Simulation summary

amorphous sp²-bonded BN, one NH3 molecule, at one cell's lowest site, centred 2.03 Å from the nearest atom of the undisturbed glass, closest contact N to B 1.53 Å
functional: rev-vdW-DF2 on r2SCAN+rVV10 geometries
remark: not checked against measurements; the glass is a bond-switching model; bonds of the glass change; for the intact gas, which may also react with the glass
solution energy E_sol (gas-phase reference, negative = bound): -2.78 eV

non-crystalline Ga2O3, Ga atom (with a share of the trapped electrons; neighbours O at 1.86, 1.90 and 1.98 Å; nearest metal Ga at 2.40 Å; 2.73 Å from the defect) at interstitial H (charge -1; as a hydroxyl; nearest metals Ga at 2.5 Å, Ga at 2.5 Å, Ga at 2.6 Å, Ga at 2.7 Å and Ga at 2.7 Å)
functional: DFT (r2SCAN)
remark: not checked against measurements; a learned potential made the glass; metals trap two of the electrons, and in HSE06 such forms are almost never as stable as charge +1; includes a lasting rearrangement of the glass; without the cell's charged background, about 0.2 eV higher per unit of positive charge; with the core hole its sign may differ
initial-state Ga 1s core-level binding energy shift relative to the Ga average in the defect-free film: 0.00 eV
initial-state Ga 1s core-level binding energy shift relative to the same atom in the defect-free structure: -0.07 eV

Re solute at the Σ5(310)[001] STGB in bcc Mo, substitutional at the most compressed Mo site, one solute per 0.78 nm²
functional: DFT (r2SCAN)
remark: this method missed its lab check
E_seg relative to a substitutional site in bulk Mo (negative if bound): -0.03 eV

H-terminated Si(100)-(2×1), one H per surface dimer atom, reaction EtOH → OEt* + H* (by O-H scission, opening one of the surface's Si-Si bonds; EtOH = ethanol), 10 Pa gas pressure, 1.18 nm² cell
functional: transition-state theory on ωB97M-V//r2SCAN+rVV10
remark: r2SCAN+rVV10 missed its lab check on sticking probabilities
activation energy of the reaction from the adsorbed state, from the local Arrhenius slope at 250 °C: 1.21 eV
log10 k_fwd (k_fwd in s⁻¹, adsorbed reactant) at 250 °C: 0.0
log10(k_−1/s⁻¹) for the reverse step at 250 °C: -6.0
log10 of the reaction probability per impingement at T = 250 °C: -12.7

wurtzite-type Al0.75Sc0.25N doped with magnesium on 4.17% of the cation sites and oxygen on 4.17% of the anion sites, zero pressure, single Al34Sc12Mg2N46O2 SQS realization, uniform (no nucleation or domain walls) switching through the layered hexagonal structure
functional: DFT (r2SCAN)
remark: not checked against measurements
ΔEsw (switching barrier): 122.2 meV per formula unit
energy of the switched state relative to the initial state, with the dopant sites unchanged: 9.8 meV per formula unit

the gas-phase reaction PCl2(hmds) → PCl2 + hmds, hmds: bis(trimethylsilyl)amido
functional: a collision-limit estimate on PBE0-D3(BJ)
remark: not checked against measurements
log10 of the upper-bound first-order rate constant (s⁻¹) in the high-pressure limit at 200 °C: -17.1
log10 of the upper-bound first-order rate constant (s⁻¹) in the high-pressure limit at 300 °C: -10.4
log10 of the upper-bound first-order rate constant (s⁻¹) in the high-pressure limit at 400 °C: -5.8

CH2NCH on CsCl-type RuSi(110) terminated by both Ru and Si
functional: rev-vdW-DF2
remark: this method missed its lab check
formation energy w.r.t. CH4(g) + NH3(g) + H2(g): 3.06 eV

gas-phase ion-pair dissociation e⁻ + WF2Cl3 → WFCl3⁺ + F⁻ + e⁻
functional: CCSD(T)//ωB97X-D3(BJ)
remark: not checked against measurements
thermodynamic threshold energy at 0 K: 9.44 eV